We ran DFT (r2SCAN) on Cd_Au in Au1 Ca2 Pd3 Si4 (P-4m2) (sublattice concentration 1/4) and found that its ΔE_sub is 0.86 eV.